Computed values

(100)-oriented Cu2O carrying 5.6 OH/nm² in bridge sites (simulating copper's native oxide) relative to an amorphous SiO2 substrate carrying 4.1 OH/nm², initial uptake of tricarbonyl(trimethylenemethane)ruthenium after the inhibitor aniline (100 Pa; a full layer wherever it stays), at 10 Pa precursor by transition-state theory on HSE06-D3(BJ)//r2SCAN+rVV10 (no better than guessing on published processes) (remark: r2SCAN+rVV10 missed its lab check on sticking probabilities; first steps on ideal surfaces, not a film's selectivity; one patch of a glass that a learned potential made; the reference surface relaxed to a lower form; the slab has a lower form; this approach missed its lab check on selectivity; uptake on oxidised Cu may be too low) => log₁₀ of the uptake-rate ratio of oxidized Cu to SiO2 at 150 °C -45.6